Computed values

| formula | space group | method | remark | formation energy [eV/atom] |
|---|---|---|---|---|
| lithium rhodium hydride Li₃RhH₆ | #12 | vdW-DF2 | doubtful: it includes the strain energy of another functional's geometry | -0.5 |